Computed values

Task: estimate the r2SCAN result for VRuCoGa(110) (F4̄3m) (8.2 Å film) (remark: doubtful).
Answer: magnetic moment 0.1 μ_B/atom

Q: What does rev-vdW-DF2 give for a freestanding sheet of 2H-VS₂ (1 layer)?
A: The magnetic moment is 0.3 μ_B/atom.

Q: What does PBEsol+U+SOC give for DyNi₂Si₂ (I4/mmm)?
A: The magnetic moment is 1.0 μ_B/atom.

Task: estimate the HISS result for scheelite GdNbO₄(101) (4.7 Å film).
Answer: magnetic moment 1.2 μ_B/atom

Task: estimate the r2SCAN result for ScMnRuSi2 (I-4m2).
Answer: magnetic moment 0.6 μ_B/atom

Task: estimate the r²SCAN+rVV10 result for Ti₃Co₃RuAl (C222₁).
Answer: magnetic moment 0.3 μ_B/atom

Task: estimate the HISS result for the (11-20) surface of RbEuS2 (R-3m) (8.3 Å film).
Answer: magnetic moment 1.5 μ_B/atom

Q: What does r2SCAN give for Sc3MnS4 (Pm-3m)?
A: The magnetic moment is 0.5 μ_B/atom.

Q: What does r2SCAN give for Ca₂FeMoO₆(010) (P2₁/c) (8.3 Å film) (remark: doubtful)?
A: The magnetic moment is 0.4 μ_B/atom.

Q: What does r2SCAN give for Cs₄RuO₄(100) (I4/m) (4.3 Å film) (remark: not the ground state)?
A: The magnetic moment is 0.2 μ_B/atom.

Task: estimate the HSE06 result for Gd₂CCl(112̄0) (R3̄m) (7.3 Å film).
Answer: magnetic moment 3.8 μ_B/atom

Task: estimate the LDA result for CoPt₅(101) (P4/mmm) (10.6 Å film).
Answer: magnetic moment 0.5 μ_B/atom